Computed values

We ran DFT-PBEsol on Sc2Rh6B (space group Fm-3m) (on the lattice of Ti2Rh6B) and found that its phonon-limited resistivity at 300 K is 8.9 μΩ cm.

When Cu2ZnGeTe4 (space group I-4) (-1% uniaxial deformation along [100]) is calculated with HISS+SOC, the calculated smallest direct gap is 0.978 eV, the energy relative to the unstrained cell is 0.410 meV/atom and the uniaxial stress, positive in tension is -0.481 GPa.

When Hf2Ta3WC6 (space group P-3m1) is calculated with DFT (LDA), the density of states within about 0.4 eV of the Fermi level is 0.309 states/eV per atom.

We ran DFT (r2SCAN) on RhCu4Al5 (space group P4/m) and found that its volume is 13.0 Å³/atom.

We ran r2SCAN+SOC on Cu2ZnSnSeTe3 (space group Cm) ((001) biaxial strain, ε∥ = +3%, ε⊥ = 0) and found that its density of states within about 0.2 eV of the Fermi level is 0.064 states/eV per atom.

We ran WC on K2LiBi (space group Cmcm) and found that its hole mass (harmonic mean over directions) is 1.396 m_e.

We ran DFT-PBEsol on LiLa2C3O9F (space group P-6m2) and found that its static dielectric constant is 22.0.

When YAlCO (space group R-3m) is calculated with DFT-PBEsol, the volume is 13.2 Å³/atom.

When LuCoPO (space group P4/nmm) (+0.75% (001) biaxial strain) is calculated with DFT-PBEsol, the lowest optical phonon at the zone centre (negative if imaginary) is 69.19 cm⁻¹.

When CuInGe2O6 (space group R3) is calculated with DFT (r2SCAN), the density of states within about 0.4 eV of the Fermi level is 0.653 states/eV per atom.

When ordered Ga0.25Al0.75P0.75Sb0.25 (space group Cm) is calculated with hybrid DFT (HSE06), the calculated smallest direct gap is 1.027 eV.

We ran GW (G₀W₀@HSE06) on RbAgSe (space group P63/mmc) (lattice parameters set to RbAgS values) and found that its calculated smallest direct gap is 1.330 eV.

We ran DFT-PBEsol on NiYScSiO6 (space group R3) and found that its volume is 9.9 Å³/atom.

When ordered K1.5Na0.5N2Br (space group Cm) is calculated with PET-MAD-S 1.6 (machine-learned potential) (remark: without LO-TO splitting), the highest zone-center phonon frequency is 1941 cm-1.

When Tl3InP2Bi2 (space group C2) is calculated with DFT-PBEsol, the density of states within about 0.4 eV of the Fermi level is 0.161 states/eV per atom, the highest zone-centre vibration of the computed cell is 288.5 cm⁻¹ and the energy of mixing from In2PBi and Tl2PBi in the I-42d structure is 2.315 meV/atom.

We ran DFT-PBEsol on PdSe2F (space group C2221) (+1% uniaxial deformation along [100]) (remark: without LO-TO splitting) and found that its highest zone-center phonon frequency is 314 cm-1.